HSE gives Mn2 Se4 Sn1 [No. 65] a band gap by HSE06 of 0.55 eV.
HSE predicts that Na3Cu2OsO6 [C2/m] has a band gap by HSE06 of 2.86 eV.
HSE predicts that K2UTcO6 [Fm-3m] has a band gap by HSE06 of 1.85 eV.
HSE predicts that Co2 O6 Te1 [No. 149] has a band gap by HSE06 of 1.92 eV.
HSE gives O4 V1 W1 [No. 65] a band gap by HSE06 of 1.10 eV.
HSE gives Al1 F6 Li1 V1 [No. 163] a band gap by HSE06 of 5.13 eV.
HSE gives Co1 Cu1 F7 K1 [No. 4] a band gap by HSE06 of 3.41 eV.
HSE gives Co1 Na3 Ni2 O6 [No. 12] a band gap by HSE06 of 1.76 eV.
HSE predicts that CaUF6 [P21/m] has a band gap by HSE06 of 3.56 eV.
HSE gives Ag1 Cl6 Fe1 Rb2 [No. 160] a band gap by HSE06 of 0.00 eV.
HSE predicts that Co1 O2 Rb1 [No. 122] has a band gap by HSE06 of 2.81 eV.
HSE predicts that Ca1 Fe2 O5 [No. 59] has a band gap by HSE06 of 2.39 eV.
HSE gives Eu2 Hf1 O4 [No. 14] a band gap by HSE06 of 2.04 eV.
HSE predicts that KRuSe2 [C2/c] has a band gap by HSE06 of 0.70 eV.
HSE gives CuMnF5 [P-1] a band gap by HSE06 of 2.55 eV.
HSE gives Ag1 F3 Ni1 [No. 63] a band gap by HSE06 of 3.72 eV.